Computed values

Compound & Space group & System & Method & Remark & Result \\
\hline
La3Se4 & R-3m & - & rVV10 & - & density of states N(E) averaged over approximately EF ± 0.2 eV 0.365 states/eV per atom; modulus of rigidity (Hill average) 12.83 GPa; modulus of elasticity (Hill average) 34.29 GPa; elastic stiffness c11 72.59 GPa; elastic stiffness c12 26.38 GPa; elastic stiffness c13 22.25 GPa \\
InAl₃PAs₃ & No. 25 & - & B3PW91 & - & calculated energy gap 2.46 eV \\
Na₂RbAsF₆ & No. 225 & - & evGW@r2SCAN & - & calculated energy gap 5.89 eV \\
POI3 & Pmn21 & +1% uniaxial strain along [001] & optPBE-vdW & doubtful: the differences between the cells may be largely numerical noise or rounding & calculated minimum direct band gap 2.186 eV \\
La₂PdAuAg₄ & No. 1 & P1 order with 33% unlike pairs & SOGGA & doubtful: it includes the strain energy of another functional's geometry & enthalpy of formation -0.32 eV per atom \\
AuHSe & No. 2 & - & r2SCAN+D3(BJ) & - & density of states N(E) averaged over approximately EF ± 0.2 eV 0.436 states/eV per atom; modulus of rigidity (Hill average) 8.75 GPa; modulus of elasticity (Hill average) 22.53 GPa; VRH Poisson's ratio 0.288 \\
Cd₂TeSO₈ & No. 115 & - & DFT (PBEsol) & - & calculated energy gap 2.00 eV \\
NbMn₂Ga & No. 225 & spins alternating (001) planes & HSE12 & - & calculated energy gap 0.00 eV \\
Y₅P₄Sb & No. 166 & -3% biaxial strain in the (10-10) plane & DFT (r2SCAN) & - & mean atomic volume 23.2 Å^3/atom \\
double perovskite Ca₂CoWO₆ & - & spins ferromagnetic & DFT (PBEsol) & - & net magnetic moment μ 0.30 μB/atom \\
TaNbAs₂P₂ & No. 6 & - & DFT (PBEsol) & - & enthalpy of formation -0.66 eV per atom \\
La4PtSeS2 & P2/m & - & MS0 & - & density of states N(E) averaged over approximately EF ± 0.4 eV 0.652 states/eV per atom \\
Sn₄Cd₂STe₅ & No. 156 & on the lattice of Sn4Ge2STe5 & DFT (r2SCAN) & - & average nearest-neighbor distance 2.967 Å; mean bond length between the Cd site and its 6 nearest neighbours 3.032 Å \\
InGa3Al2N6 & C222 & -3% biaxial strain in the (001) plane, other dimensions held & hybrid DFT (HSE06) & - & calculated energy gap 3.40 eV \\
Ga₂B₄N₃P₃ & No. 156 & - & PET-MAD-S 1.6 (machine-learned potential) & - & enthalpy of formation -0.28 eV per atom \\
As3TeS2 & P-3m1 & - & r2SCAN+D3(BJ) & - & calculated energy gap 0.48 eV \\